Within AM05, Rb3NiH6 in #225 is found to have a formation energy of -0.19 eV atom⁻¹.
Ag2Te3 in #71 was studied in DFT-LDA, where its formation energy equals 0.14 eV atom⁻¹.
Within DFT (r2SCAN), HfPd8 in I4/mmm is found to have a formation energy of -0.46 eV atom⁻¹.
Nb2Au in #12 was studied in PET-OMat-S (machine-learned potential), where its formation energy equals -0.06 eV atom⁻¹.